Calculated properties

| formula | symmetry | case | lab value | method | remark | result |
|---|---|---|---|---|---|---|
| ordered Hf0.5Ti0.5N | #129 | - | - | PET-OMAD-S (machine-learned potential) | without LO-TO splitting | top zone-centre optical mode 625 cm-1 |
| Co2HfSi2 | #139 | (100)-oriented surface, 5.5-Å-thick slab | - | DFT (PBE) | - | density of electronic states g(E) within roughly 0.2 eV on either side of the Fermi level 0.980 states/eV per atom |
| MgCd3Zn4O8 | #8 | neutral missing Zn atom (V_Zn) (site 1 of 3), supercell size: 32 atoms | - | DFT (PBEsol) | - | mean outward displacement of first-shell atoms from the defect site 0.222 Å; largest host-atom relaxation distance 0.276 Å |
| hafnium(IV) selenide | - | neutral missing Hf atom (V_Hf) in a sheet, +1% in-plane biaxial strain, 36-atom supercell, Hf-rich conditions | - | DFT (PBEsol) | doubtful | E_form 7.32 eV |
| In3GaAlP2As3 | Cm | - | - | r2SCAN meta-GGA | - | conduction-band effective mass 0.07 m_0 |
| tin(IV) oxide | #154 | (0001)-oriented surface, 10.4-Å-thick slab | SnO2 (P42/mnm): ionisation energy = 7.9 eV | DFT (PBEsol) | - | ionization potential 7.38 eV |
| Cd2ZnS2Se | Imm2 | (010) surface, 4.1 Å film | - | GLLB-SC | - | computed energy band gap 3.35 eV |
| güggenite (MgCu2O3) | - | (100)-oriented surface, 8.1-Å-thick slab | - | revPBE+D3(BJ) | - | ionization potential 4.41 eV |
| Hf2VN3 | #164 | substitutional Zr impurity at the Hf site (Zr_Hf) (site 1 of 2), 25% Zr doping | - | r2SCAN meta-GGA | - | lattice parameter a 3.149 Å; change in average atomic volume 0.634 % |
| Mg3Cd | - | (10-11) film, about 7 Å thick, with Au for the outermost Cd | - | DFT (PBEsol) | - | average nearest-neighbor distance ⟨dNN⟩ 2.797 Å; geometric thickness (center to center of the outermost atoms) 6.700 Å; separation between a replacement atom and the closest atom in the rest of the thin film 2.671 Å |
| MgZn2S3 | P3m1 | (11-20) surface, 7.7 Å film | - | DFT (PBEsol) | - | ionization potential 6.15 eV |
| GaAlO3 | #161 | substitutional Sn impurity at the Al site (Sn_Al), substitution level 1/8 | - | PET-MAD-S 1.6 (machine-learned potential) | - | substitution energy 5.14 eV |